[DFT-PBEsol] cubic Ni4AgIn (space group F-43m, cubic), neutral Ag-on-In antisite defect (Ag_{In}), 24-site supercell (remark: doubtful): net spin magnetic moment per cell = 1.135 μB